Computed values

formula  space group  functional  formation energy from the elements [eV per atom]
HfTi4N6  Cmcm  r2SCAN  -1.83
monoclinic Cd24MnO32Zn7  Cm  r2SCAN  -1.30
Ca2AlO3Br  P4/nmm  HSE06  -2.92
monoclinic Bi4O18PbSi5  Pm  r2SCANh  -2.18